At the PBEsol level, a lead dopant on a gallium site (site 2 of 3) in Mg2NiGa8 (Cmmm) (1 in every 24 substituted) shows a DOS near E_F (about ±0.4 eV) of 0.377 states/eV per atom.